{"formula": "BaMn2O6Sr", "sg": "#187", "case": "-2.4% strain applied along the [1-100] axis", "xc": "PBE", "remark": "not the ground state", "maximum spin magnetic moment on a single atom [μ_B]": 2.719, "strain energy per atom [meV atom⁻¹]": 3.381, "σ_uniaxial (tensile > 0) [GPa]": -3.189}
{"formula": "InP2Tl", "sg": "#160", "case": "under biaxial strain of -2% in the (11-20) plane", "xc": "MACE-MPA-0+D3(BJ) (machine-learned potential)", "atomic volume [Å³ per atom]": 26}
{"formula": "NbO6Pb2Sc", "sg": "#25", "xc": "PBE", "atomic volume [Å³ per atom]": 14}
{"formula": "InScTe3", "case": "2D form", "xc": "LDA", "remark": "doubtful", "IP [eV]": 5.1}
{"formula": "Ga2Ni3Sb2", "sg": "#12", "xc": "PBE", "smallest first-neighbour distance of gallium [Å]": 2.408, "longest Ga bond length in the first coordination shell [Å]": 2.492}
{"formula": "NbRh", "sg": "#51", "xc": "r2SCAN", "N(E) within ~0.2 eV of EF [states/eV per atom]": 0.945, "average vF [10⁵ m/s]": 4.199}
{"formula": "Cd2HgS3", "sg": "#119", "case": "under biaxial strain of +1% in the (001) plane", "xc": "Stillinger-Weber (force field)", "remark": "without LO-TO splitting", "highest Γ-point phonon frequency [cm-1]": 375}
{"formula": "AlAs3Ga2", "sg": "#8", "case": "-0.5% strain applied along the [100] axis", "xc": "PBE", "me* [m0]": 0.04}
{"formula": "AsI4N2P", "sg": "#8", "xc": "PET-MAD-S 1.6+D3(BJ) (machine-learned potential)", "heat of formation [eV atom⁻¹]": -0.1}
{"formula": "S2SeSn4Te", "sg": "#6", "case": "+2.4% equibiaxial strain in (001), other strain components zero", "xc": "rVV10", "hole conductivity effective mass (directional harmonic mean) [m0]": 1.315, "strain energy per atom [meV atom⁻¹]": 7.362, "avg. in-plane stress (+ = tension) [GPa]": 1.572}
{"formula": "GaAl5N3As3", "sg": "P3m1", "xc": "PBEsol", "heat of formation [eV atom⁻¹]": -0.5}
{"formula": "Co2O6TiZr", "sg": "#146", "xc": "SevenNet-l3i5 (machine-learned potential)", "atomic volume [Å³ per atom]": 11}
{"formula": "PbTe2Zn", "sg": "#115", "xc": "PBE", "remark": "doubtful", "mean clamped-ion dielectric constant": 10.12, "n∞ (orientational average)": 3.181}
{"formula": "AgRb5Te3", "sg": "#189", "case": "at p = 4 GPa", "xc": "HSE06@PBE", "theoretical lowest direct bandgap [eV]": 1.731}
{"formula": "Al2Ga4P3As3", "sg": "P1", "case": "-3% uniaxial strain along [010]", "xc": "r2SCAN", "longest As bond length in the first coordination shell [Å]": 2.450, "average transverse strain [%]": 0.716}
{"formula": "Cr3FeMn2O8", "sg": "#166", "xc": "PBE+U", "maximum spin magnetic moment on a single atom [μ_B]": 4.540}